V3Fe [Pm-3n], wavelength: 633, thickness: 10
functional: PBEsol, from the optical spectrum
plasma frequency of the Drude term: 4.29 eV